When V<sub>4</sub>Mn<sub>2</sub>C<sub>5</sub> [#166] is calculated with r2SCAN meta-GGA, the volume is 9.3 Å³ per atom.